With r²SCAN+U, we obtain for Y₂VSbO₇ [Imma, No. 74] a D_calc of 5.74 g/cm³ and an E_compound − E_competing phases of 28 meV atom⁻¹.
With r²SCAN, we obtain for Ca4RuO6 [R-3c] a maximum on-site magnetic moment of 1.14 μB, a magnetization of 0.00 T and an energy by which FM order is favored over the best competing order of -13 meV per magnetic atom.
With HSE, we obtain for La₆WO₁₂ [R-3, No. 148] a magnetic moment of 0.00 Bohr magnetons per atom.
Calculations on Hf₃Ni₄As₄ [Pm, No. 6] with r²SCAN+rVV10 yield a magnetic moment of 0.00 Bohr magnetons per atom.
Calculations on Er4GeSe3 [I4/mmm] with r²SCAN+rVV10 yield an average volume per atom of 23.1 A^3/atom.
Calculations on Hf3AlB8 [P6/mmm] with LDA yield a magnetic moment of 0.00 Bohr magnetons per atom.
With r²SCAN+U, we obtain for SrCaCrNbO₆ [Pc, No. 7] a shear modulus of elasticity of 99 GPa and a Young's modulus E of 252 GPa.
Calculations on RbAlSi3O8 [P-1] with HSE yield a computed minimum vertical gap between the valence and conduction bands of 6.92 eV.
Calculations on BaAg₁₂ [I4/mmm, No. 139] with r²SCAN yield a D_calc of 9.22 g/cm³, an E_compound − E_competing phases of 19 meV atom⁻¹, an E_coh of 2.86 eV atom⁻¹ and a density of states at the Fermi level of 0.27 per eV per atom.
Calculations on Zr₆ZnTe₂ [P-62m, No. 189] with r²SCAN yield a ΔE_f of -0.61 eV atom⁻¹.
With HSE06+D3, we obtain for ordered Mg₀.₂₅Hg₀.₅Cd₀.₂₅Te [I-42m, No. 121] a ΔE_f of -0.45 eV atom⁻¹.
With the study of a defect (r²SCAN, against HSE06's band edges, with one trapped carrier's self-interaction removed), we obtain for antimony at an interstitial site in Al₅C₃N [P6₃/mmc, No. 194] a ΔH_f of the defect at E_F = E_VBM + E_g/2 in its most favorable growth limit of 7.89 eV and an interstitial E_f at E_F = E_g/2 (elemental chemical potential) of 7.74 eV.
Calculations on Be8Ge8BiAs3P12 [C2] with r²SCANh yield an average volume per atom of 18.3 A^3/atom.
With r²SCAN, we obtain for a neutral oxygen-site vacancy in Al₁₇O₂₁N₃ [P1, No. 1] a vacancy-induced change in total magnetic moment of 0.00 μB.
Calculations on YBi₂O₄Br [P4/mmm, No. 123] with r²SCAN yield an ε_∞ (r2SCAN) of 5.35.
With HSE, we obtain for Sr₂GaTaO₆ (strontium gallium tantalate) [I4/m, No. 87] a ΔE_f of -2.86 eV atom⁻¹.